Computed values

Task: estimate the PBEsol result for a thin film exposing the (001) face of IrGeSe (about 14 Å thick (on the ordered crystal's own axes), with Te for the outermost Se) (remark: doubtful: the average over energy may be far from the value at the Fermi level itself, and can even change the other way).
Answer: N(E) within ~0.2 eV of E_F 0.256 states/eV per atom

Task: estimate the HISS result for a (110) film of RuIr8 (about 12 Å thick ({100} on the underlying cubic axes)).
Answer: N(E) within ~0.2 eV of E_F 0.724 states/eV per atom

Q: What does r2SCAN give for the AlCoRuTi (110) surface in F-43m, cubic (6.3 Å film) (remark: doubtful: the k-mesh, or the interpolation on it, may be too coarse)?
A: The N(E) within ~0.2 eV of E_F is 0.732 states/eV per atom.

Q: What does r2SCAN give for Ni₄PtCo₄ in I4/mmm, tetragonal?
A: The N(E) within ~0.2 eV of E_F is 0.837 states/eV per atom, the DOS spin polarization near E_F is -66.12 % and the maximum spin magnetic moment on a single atom is 2.014 μ_B.

Task: estimate the SG4 result for Al₂ZnSc₂ in P4/mbm, tetragonal (remark: doubtful).
Answer: N(E) within ~0.2 eV of E_F 0.405 states/eV per atom

Q: What does r2SCAN give for the (010) surface of Fe2C in Pbcm (7.3 Å film)?
A: The N(E) within ~0.2 eV of E_F is 0.555 states/eV per atom, the DOS spin polarization near E_F is -26.21 % and the maximum spin magnetic moment on a single atom is 3.051 μ_B.

Q: What does HSE06 give for the In₂MgSr₈ (010) surface in Immm, orthorhombic (9.6 Å film)?
A: The N(E) within ~0.2 eV of E_F is 0.605 states/eV per atom.

Task: estimate the BEEF-vdW result for BaMoF6 in R-3.
Answer: N(E) within ~0.2 eV of E_F 0.944 states/eV per atom, DOS spin polarization near E_F 100 % and maximum spin magnetic moment on a single atom 1.720 μ_B

Q: What does r2SCAN give for the Au₃Mn (100) surface in I4/mmm, tetragonal (6.0 Å film)?
A: The N(E) within ~0.2 eV of E_F is 0.445 states/eV per atom and the maximum spin magnetic moment on a single atom is 4.556 μ_B.

Task: estimate the r2SCAN result for the (001) surface of Ti5Nb2 in C2/c (8.0 Å film).
Answer: N(E) within ~0.2 eV of E_F 1.365 states/eV per atom

Task: estimate the LDA result for the (010) surface of Sc5ZrN6 in C2/m (9.5 Å film).
Answer: N(E) within ~0.2 eV of E_F 0.199 states/eV per atom

Task: estimate the r2SCAN result for the (110) surface of MgLa2Al in P4/mmm (10.7 Å film) (remark: doubtful: the cells may differ in a second way, such as a distortion that only some of them made, so their differences needn't come from the stated change).
Answer: N(E) within ~0.2 eV of E_F 1.101 states/eV per atom